Relaxed structures from a DFT study of Mn on Ge's site at the 90° Shockley partial in Ge (Fd-3m)

They can include metastable forms and reference structures, such as a clean host or a free molecule. Learned potentials proposed many of the starting structures, and made any amorphous part.

The defect in the dipole's cell (Ge575Mn, charge +1, net moment 4 μB), relaxed in r2SCAN:
576
Lattice="19.6782 -19.7375 0.0104 21.9969 19.7375 -0.0297 0 0 16.0607" pbc="T T T"
Ge 20.49 -16.854 0.013
Ge 22.775 -16.017 0.013
Ge 15.705 -13.59 0.006
Ge 22.684 -13.554 0.008
Ge 18.026 -12.752 0.01
Ge 24.966 -12.688 0.006
Ge 11.003 -10.304 0.016
Ge 18.008 -10.279 0.007
Ge 24.947 -10.24 0.002
Ge 20.331 -9.456 0.005
Ge 20.375 -6.988 0.006
Ge 27.283 -6.973 -0.005
Ge 15.729 -6.164 0.001
Ge 22.701 -6.161 0.001
Ge 29.592 -6.166 0.016
Ge 8.616 -6.143 0.009
Ge 36.339 -3.828 -0.005
Ge 8.532 -3.666 -0.002
Ge 15.837 -3.693 0.003
Ge 22.822 -3.695 0.002
Ge 29.663 -3.712 0.026
Ge 3.833 -2.874 0.021
Ge 18.21 -2.883 0.001
Ge 25.157 -2.866 -0.01
Ge 18.529 -0.428 0.009
Ge 1.124 0.414 0.03
Ge 35.46 2.769 -0.02
Ge 7.667 2.921 -0.004
Ge 21.155 2.869 0.001
Ge 14.356 3.018 0.017
Ge 30.587 3.628 0.023
Ge 23.499 3.7 -0.002
Ge 37.772 3.673 -0.015
Ge 16.658 3.761 0.004
Ge 30.626 6.115 0.029
Ge 16.721 6.199 0.007
Ge 23.612 6.165 -0.001
Ge 32.981 6.927 -0.01
Ge 19.028 6.999 -0.001
Ge 25.951 6.977 0.001
Ge 19.052 9.449 0.002
Ge 25.985 9.449 -0.002
Ge 12.156 9.463 -0.015
Ge 14.457 10.257 0.02
Ge 21.355 10.277 -0.006
Ge 28.316 10.268 0.009
Ge 14.431 12.691 0.049
Ge 21.32 12.739 -0.008
Ge 28.292 12.746 -0.005
Ge 16.731 13.482 -0.008
Ge 23.625 13.564 -0.011
Ge 23.525 16.028 -0.013
Ge 18.901 16.832 -0.016
Ge 3.489 -0.409 0.082
Ge 7.949 0.451 0.073
Ge 31.958 -2.876 0.154
Ge 13.925 0.64 0.276
Ge 32.598 -0.524 0.777
Ge 11.603 0.649 1.306
Ge 34.854 -0.657 1.805
Ge 11.038 3.002 1.843
Ge 12.199 -6.086 1.943
Ge 12.237 -3.58 1.876
Ge 24.354 0.407 1.934
Ge 8.712 7.073 1.938
Ge 17.017 -16.862 2.011
Ge 19.317 -16.023 2.019
Ge 19.216 -13.561 2.014
Ge 26.117 -13.52 1.998
Ge 14.487 -12.807 2.014
Ge 21.521 -12.735 2.012
Ge 14.493 -10.307 2.008
Ge 21.494 -10.273 2.009
Ge 28.375 -10.24 1.981
Ge 16.831 -9.47 2.017
Ge 30.69 -9.485 2.002
Ge 9.837 -9.437 2.025
Ge 23.799 -9.437 2.01
Ge 30.69 -7.065 2.006
Ge 16.873 -6.988 2.02
Ge 23.837 -6.981 2.009
Ge 9.846 -6.927 2.012
Ge 19.218 -6.173 2.014
Ge 26.147 -6.161 2.001
Ge 5.036 -3.682 2.034
Ge 19.335 -3.702 2.019
Ge 26.252 -3.705 2.003
Ge 35.245 -3.049 2.025
Ge 21.685 -2.876 2.005
Ge 28.564 -2.901 2.034
Ge 7.36 -2.825 2.043
Ge 14.68 -2.819 1.988
Ge 21.98 -0.418 1.989
Ge 28.839 -0.439 1.961
Ge 17.492 0.418 2.038
Ge 39.352 0.411 1.976
Ge 4.256 2.892 2.014
Ge 17.718 2.877 2.015
Ge 24.654 2.865 1.998
Ge 34.143 3.506 1.991
Ge 20.038 3.698 2.009
Ge 27.039 3.652 1.994
Ge 6.504 3.772 1.98
Ge 13.269 3.897 1.998
Ge 34.144 6.034 1.99
Ge 27.123 6.136 2
Ge 20.148 6.158 2.008
Ge 13.295 6.303 2.011
Ge 29.478 6.946 2.045
Ge 15.607 7.032 2.013
Ge 22.466 6.991 2.004
Ge 29.5 9.444 2.02
Ge 15.611 9.461 2.023
Ge 22.504 9.456 2.005
Ge 17.91 10.266 2.012
Ge 24.823 10.282 2.002
Ge 17.874 12.709 2.012
Ge 24.8 12.751 2.001
Ge 20.158 13.552 2.001
Ge 27.119 13.586 2.003
Ge 20.055 16.007 1.992
Ge 22.335 16.847 1.992
Ge 22.005 19.312 1.996
Ge 32.978 -6.265 2.094
Ge 32.96 -3.837 2.145
Ge 15.178 -0.387 2.086
Ge 4.667 0.437 2.087
Ge 31.677 2.761 2.095
Ge 7.081 -0.353 2.197
Ge 31.126 0.341 2.473
Ge 11.742 -0.357 3.609
Ge 11.134 -2.766 3.91
Ge 27.677 0.382 3.935
Ge 35.808 0.352 3.862
Ge 9.884 3.857 3.864
Ge 9.867 6.282 3.923
Ge 20.495 -16.849 4.028
Ge 22.779 -16.012 4.03
Ge 15.714 -13.587 4.018
Ge 22.677 -13.556 4.021
Ge 18.034 -12.754 4.021
Ge 24.968 -12.727 4.016
Ge 11.003 -10.307 4.026
Ge 18.013 -10.284 4.019
Ge 24.933 -10.278 4.014
Ge 20.335 -9.462 4.017
Ge 27.229 -9.461 3.997
Ge 13.33 -9.434 4.007
Ge 20.375 -6.996 4.017
Ge 27.237 -7.03 4.008
Ge 13.351 -6.928 3.985
Ge 29.548 -6.296 4.01
Ge 22.695 -6.166 4.014
Ge 8.686 -6.054 4.031
Ge 15.713 -6.135 4.025
Ge 29.577 -3.888 4.024
Ge 15.792 -3.652 4.034
Ge 22.809 -3.704 4.012
Ge 8.674 -3.532 4.024
Ge 3.805 -2.881 4.03
Ge 18.187 -2.868 4.028
Ge 25.131 -2.88 4.004
Ge 3.469 -0.417 4.035
Ge 25.361 -0.42 3.984
Ge 38.2 -0.438 3.952
Ge 1.139 0.423 4.011
Ge 20.874 0.411 4.03
Ge 28.162 2.819 4.035
Ge 35.474 2.82 3.975
Ge 14.29 2.907 3.982
Ge 21.162 2.869 4.015
Ge 7.616 3.021 4.015
Ge 16.603 3.706 4.017
Ge 23.506 3.698 4.003
Ge 37.795 3.68 3.986
Ge 16.698 6.161 4.019
Ge 23.62 6.169 4.008
Ge 32.991 6.92 4.007
Ge 19.01 6.973 4.014
Ge 25.962 6.986 4.001
Ge 12.157 7.073 4.015
Ge 19.043 9.426 4.014
Ge 12.152 9.493 4.02
Ge 26.002 9.468 4.005
Ge 14.468 10.245 4.038
Ge 21.344 10.266 4.012
Ge 28.337 10.311 4.015
Ge 21.312 12.728 4.008
Ge 28.338 12.805 4.007
Ge 16.731 13.504 4.032
Ge 23.614 13.556 4.005
Ge 23.507 16.017 3.999
Ge 18.91 16.841 4.003
Ge 36.348 -3.793 4.053
Ge 18.504 -0.412 4.086
Ge 14.036 0.444 4.066
Ge 30.602 3.586 4.136
Ge 30.634 6.091 4.078
Ge 14.451 12.669 4.067
Ge 31.808 -2.989 4.175
Ge 8.045 0.633 4.299
Ge 31.222 -0.646 4.757
Ge 10.357 0.64 5.34
Ge 28.905 -0.639 5.768
Ge 10.918 2.982 5.872
Ge 17.002 -16.865 6.033
Ge 19.307 -16.031 6.036
Ge 19.209 -13.567 6.034
Ge 26.114 -13.506 6.039
Ge 14.542 -12.747 6.027
Ge 21.516 -12.745 6.032
Ge 14.52 -10.267 6.013
Ge 21.483 -10.283 6.029
Ge 28.381 -10.253 6.001
Ge 16.852 -9.451 6.025
Ge 23.788 -9.458 6.021
Ge 30.683 -9.458 6.036
Ge 9.837 -9.444 6.036
Ge 16.888 -6.98 6.022
Ge 23.814 -7.006 6.024
Ge 30.681 -7.036 6.041
Ge 9.846 -6.938 6.034
Ge 19.229 -6.17 6.024
Ge 26.12 -6.203 6.016
Ge 12.194 -6.093 6.009
Ge 26.184 -3.764 6.02
Ge 5.018 -3.698 6.029
Ge 19.346 -3.706 6.024
Ge 12.225 -3.59 5.985
Ge 28.485 -3.02 6.007
Ge 21.692 -2.876 6.021
Ge 35.177 -2.93 6.027
Ge 7.324 -2.818 6.02
Ge 34.908 -0.456 5.96
Ge 21.986 -0.42 6.032
Ge 24.314 0.424 6.009
Ge 39.362 0.409 5.956
Ge 4.258 2.904 6.029
Ge 17.702 2.87 6.029
Ge 24.631 2.88 6.02
Ge 13.229 3.742 5.999
Ge 20.032 3.688 6.019
Ge 27 3.692 6.015
Ge 34.306 3.66 6.023
Ge 6.513 3.794 6.043
Ge 34.219 6.138 6.013
Ge 13.264 6.188 6.008
Ge 20.144 6.152 6.021
Ge 27.107 6.163 6.018
Ge 8.726 7.05 5.958
Ge 15.574 6.983 6.027
Ge 22.465 6.981 6.015
Ge 29.457 6.977 6.047
Ge 15.597 9.423 6.041
Ge 22.502 9.448 6.017
Ge 29.493 9.464 6.027
Ge 17.902 10.233 6.022
Ge 24.822 10.27 6.013
Ge 17.879 12.677 6.021
Ge 24.794 12.74 6.01
Ge 20.157 13.55 6.015
Ge 27.11 13.573 6.011
Ge 20.066 16.012 6.011
Ge 22.348 16.851 6.01
Ge 22.042 19.321 5.991
Ge 32.984 -6.268 6.081
Ge 32.956 -3.846 6.13
Ge 14.637 -2.818 6.068
Ge 6.8 -0.379 6.13
Ge 4.495 0.434 6.07
Ge 17.325 0.423 6.098
Ge 31.979 2.805 6.128
Ge 14.898 -0.35 6.205
Ge 32.633 0.392 6.425
Ge 10.227 -0.389 7.62
Ge 27.918 0.356 7.848
Ge 10.857 -2.802 7.917
Ge 36.032 0.371 7.947
Ge 9.885 3.843 7.913
Ge 20.489 -16.853 8.048
Ge 22.775 -16.018 8.046
Ge 15.719 -13.571 8.043
Ge 22.682 -13.556 8.04
Ge 18.038 -12.743 8.044
Ge 24.964 -12.692 8.037
Ge 11.004 -10.3 8.046
Ge 18.012 -10.272 8.04
Ge 24.942 -10.245 8.033
Ge 13.34 -9.458 8.024
Ge 20.334 -9.453 8.037
Ge 27.245 -9.428 8.008
Ge 13.377 -6.969 8.001
Ge 20.372 -6.987 8.038
Ge 27.271 -6.986 8.024
Ge 15.731 -6.162 8.033
Ge 22.696 -6.163 8.033
Ge 29.58 -6.187 8.045
Ge 8.617 -6.142 8.039
Ge 36.33 -3.803 8.007
Ge 8.533 -3.664 8.029
Ge 15.838 -3.691 8.035
Ge 22.81 -3.697 8.036
Ge 18.211 -2.882 8.034
Ge 25.14 -2.874 8.025
Ge 18.53 -0.428 8.044
Ge 25.509 -0.424 7.956
Ge 38.338 -0.438 7.99
Ge 20.867 0.411 8.026
Ge 28.197 2.825 7.982
Ge 35.506 2.811 8.039
Ge 7.666 2.922 8.027
Ge 21.151 2.868 8.032
Ge 14.355 3.018 8.047
Ge 23.492 3.7 8.027
Ge 37.81 3.697 8.028
Ge 16.658 3.76 8.035
Ge 30.638 6.103 8.034
Ge 16.72 6.199 8.038
Ge 23.609 6.166 8.028
Ge 9.859 6.266 7.967
Ge 32.992 6.931 8.02
Ge 12.16 7.039 8.01
Ge 19.028 6.994 8.029
Ge 25.947 6.981 8.026
Ge 19.054 9.443 8.032
Ge 12.156 9.462 8.016
Ge 25.983 9.452 8.026
Ge 14.462 10.246 8.048
Ge 21.355 10.277 8.025
Ge 28.312 10.278 8.033
Ge 21.322 12.738 8.023
Ge 28.29 12.753 8.023
Ge 16.729 13.497 8.013
Ge 23.626 13.565 8.021
Ge 23.528 16.029 8.019
Ge 18.902 16.829 8.013
Ge 29.617 -3.739 8.052
Ge 3.834 -2.872 8.053
Ge 3.491 -0.407 8.118
Ge 1.127 0.415 8.07
Ge 7.949 0.452 8.104
Ge 30.61 3.602 8.055
Ge 14.44 12.677 8.075
Ge 31.932 -2.989 8.172
Ge 13.927 0.639 8.307
Ge 32.507 -0.644 8.679
Ge 11.604 0.649 9.336
Ge 34.793 -0.642 9.781
Ge 12.237 -3.58 9.907
Ge 11.038 3.001 9.873
Ge 26.117 -13.52 10.03
Ge 21.521 -12.735 10.046
Ge 14.493 -10.305 10.041
Ge 21.494 -10.273 10.042
Ge 28.374 -10.242 10.013
Ge 16.831 -9.469 10.05
Ge 30.688 -9.488 10.033
Ge 23.798 -9.438 10.042
Ge 30.685 -7.068 10.039
Ge 23.835 -6.982 10.041
Ge 9.846 -6.927 10.043
Ge 19.219 -6.172 10.048
Ge 26.146 -6.162 10.032
Ge 12.199 -6.085 9.974
Ge 26.248 -3.706 10.034
Ge 35.23 -3.035 10.033
Ge 21.685 -2.875 10.044
Ge 14.681 -2.819 10.02
Ge 21.987 -0.418 10.031
Ge 28.793 -0.438 9.971
Ge 24.363 0.407 9.984
Ge 39.35 0.409 10.03
Ge 4.256 2.891 10.047
Ge 17.717 2.878 10.047
Ge 24.652 2.866 10.021
Ge 34.153 3.513 10.039
Ge 20.039 3.697 10.042
Ge 27.035 3.657 10.011
Ge 6.504 3.772 10.012
Ge 13.269 3.896 10.028
Ge 34.145 6.039 10.026
Ge 27.121 6.14 10.021
Ge 20.148 6.157 10.039
Ge 13.295 6.303 10.042
Ge 15.607 7.032 10.045
Ge 22.466 6.99 10.035
Ge 29.475 6.953 10.048
Ge 8.711 7.071 9.97
Ge 29.499 9.448 10.034
Ge 22.504 9.456 10.036
Ge 17.91 10.265 10.035
Ge 24.824 10.281 10.032
Ge 17.873 12.708 10.031
Ge 24.8 12.751 10.032
Ge 20.158 13.551 10.031
Ge 27.12 13.585 10.034
Ge 20.055 16.006 10.022
Ge 22.335 16.846 10.023
Ge 22.005 19.311 10.037
Ge 17.019 -16.863 10.06
Ge 19.318 -16.023 10.058
Ge 19.216 -13.561 10.05
Ge 14.488 -12.805 10.05
Ge 9.837 -9.437 10.055
Ge 16.874 -6.987 10.053
Ge 32.982 -6.298 10.118
Ge 5.037 -3.683 10.066
Ge 19.335 -3.702 10.055
Ge 28.56 -2.902 10.068
Ge 7.361 -2.825 10.074
Ge 15.179 -0.386 10.118
Ge 4.67 0.437 10.121
Ge 17.494 0.419 10.072
Ge 31.68 2.785 10.131
Ge 15.611 9.461 10.057
Ge 32.969 -3.881 10.17
Ge 7.083 -0.353 10.229
Ge 31.083 0.369 10.338
Ge 11.741 -0.357 11.639
Ge 11.133 -2.766 11.941
Ge 35.704 0.297 11.932
Ge 9.884 3.856 11.895
Ge 24.971 -12.722 12.048
Ge 24.938 -10.272 12.045
Ge 20.332 -9.464 12.049
Ge 27.233 -9.452 12.028
Ge 13.327 -9.436 12.04
Ge 20.378 -6.997 12.05
Ge 27.248 -7.017 12.039
Ge 13.35 -6.929 12.017
Ge 29.558 -6.274 12.043
Ge 22.699 -6.163 12.047
Ge 22.82 -3.701 12.047
Ge 25.146 -2.875 12.042
Ge 25.408 -0.417 12.028
Ge 38.143 -0.447 11.978
Ge 1.143 0.422 12.045
Ge 27.74 0.39 12.001
Ge 35.434 2.778 12.039
Ge 14.291 2.908 12.013
Ge 21.166 2.869 12.046
Ge 7.617 3.021 12.046
Ge 16.603 3.707 12.049
Ge 23.512 3.697 12.033
Ge 37.762 3.657 12.025
Ge 23.623 6.168 12.038
Ge 9.867 6.281 11.954
Ge 32.983 6.917 12.042
Ge 19.009 6.975 12.044
Ge 25.965 6.985 12.031
Ge 12.157 7.072 12.046
Ge 19.041 9.429 12.042
Ge 26.003 9.466 12.035
Ge 21.344 10.266 12.043
Ge 28.34 10.303 12.042
Ge 21.311 12.727 12.039
Ge 28.34 12.798 12.035
Ge 16.729 13.495 12.046
Ge 23.614 13.553 12.036
Ge 23.505 16.014 12.03
Ge 18.904 16.84 12.028
Ge 20.498 -16.85 12.063
Ge 22.781 -16.01 12.063
Ge 15.699 -13.605 12.054
Ge 22.68 -13.554 12.054
Ge 18.022 -12.764 12.055
Ge 11.002 -10.31 12.058
Ge 18.009 -10.292 12.052
Ge 8.686 -6.056 12.062
Ge 15.711 -6.136 12.057
Ge 29.606 -3.859 12.058
Ge 36.349 -3.809 12.056
Ge 15.792 -3.652 12.067
Ge 8.674 -3.533 12.055
Ge 3.804 -2.884 12.062
Ge 18.186 -2.867 12.061
Ge 3.471 -0.419 12.068
Ge 18.506 -0.412 12.12
Ge 14.034 0.444 12.097
Ge 20.879 0.411 12.068
Ge 28.152 2.842 12.051
Ge 30.558 3.643 12.146
Ge 30.617 6.123 12.08
Ge 16.698 6.162 12.051
Ge 12.15 9.492 12.051
Ge 14.465 10.246 12.073
Ge 14.446 12.669 12.107
Ge 31.85 -2.977 12.17
Ge 8.047 0.632 12.331
Ge 31.484 -0.561 12.579
Ge 10.358 0.64 13.372
Ge 29.101 -0.582 13.793
Ge 10.919 2.982 13.903
Ge 14.506 -10.289 14.044
Ge 28.38 -10.252 14.031
Ge 26.142 -6.177 14.047
Ge 12.192 -6.094 14.04
Ge 26.236 -3.73 14.05
Ge 12.223 -3.59 14.015
Ge 28.547 -2.957 14.043
Ge 34.746 -0.603 14.005
Ge 24.341 0.42 14.045
Ge 39.339 0.397 13.973
Ge 13.229 3.742 14.03
Ge 20.035 3.691 14.05
Ge 27.002 3.691 14.05
Ge 34.181 6.079 14.047
Ge 13.264 6.189 14.039
Ge 22.469 6.981 14.046
Ge 8.726 7.051 13.988
Ge 22.503 9.447 14.047
Ge 24.824 10.267 14.045
Ge 17.875 12.679 14.047
Ge 24.794 12.737 14.041
Ge 20.154 13.549 14.045
Ge 27.112 13.566 14.042
Ge 20.057 16.01 14.04
Ge 22.341 16.849 14.039
Ge 22.028 19.318 14.014
Ge 16.992 -16.876 14.062
Ge 19.299 -16.035 14.066
Ge 19.207 -13.571 14.064
Ge 26.115 -13.506 14.069
Ge 14.507 -12.778 14.057
Ge 21.515 -12.743 14.062
Ge 21.488 -10.279 14.059
Ge 16.841 -9.464 14.055
Ge 30.681 -9.457 14.066
Ge 9.835 -9.446 14.067
Ge 23.795 -9.448 14.052
Ge 16.884 -6.989 14.053
Ge 23.832 -6.992 14.055
Ge 30.679 -7.034 14.074
Ge 9.845 -6.94 14.065
Ge 19.227 -6.174 14.054
Ge 32.971 -6.249 14.117
Ge 5.019 -3.704 14.059
Ge 19.348 -3.708 14.055
Ge 35.213 -2.998 14.054
Ge 21.696 -2.876 14.053
Ge 7.323 -2.819 14.051
Ge 14.635 -2.818 14.098
Ge 22.003 -0.421 14.065
Ge 4.498 0.433 14.1
Ge 17.322 0.424 14.128
Ge 31.769 2.724 14.109
Ge 4.261 2.903 14.059
Ge 17.704 2.871 14.06
Ge 24.637 2.878 14.051
Ge 34.171 3.574 14.053
Ge 6.515 3.794 14.074
Ge 20.146 6.156 14.051
Ge 27.108 6.163 14.051
Ge 15.572 6.986 14.059
Ge 29.459 6.974 14.081
Ge 15.594 9.428 14.075
Ge 29.493 9.459 14.058
Ge 17.9 10.236 14.051
Ge 32.954 -3.823 14.171
Ge 6.802 -0.381 14.16
Ge 14.896 -0.349 14.235
Mn 32.529 0.405 14.54
Ge 10.227 -0.389 15.652
Ge 10.857 -2.802 15.947
Ge 35.971 0.32 15.933
Ge 27.994 0.359 15.874
Ge 9.886 3.843 15.943
Ge 27.25 -9.419 16.038
Ge 13.376 -6.971 16.03
Ge 25.557 -0.421 15.989
Ge 38.306 -0.439 16.005
Ge 20.864 0.413 16.048
Ge 28.197 2.834 16.027
Ge 9.86 6.267 15.997
Ge 12.16 7.04 16.04
Ge 13.337 -9.461 16.053
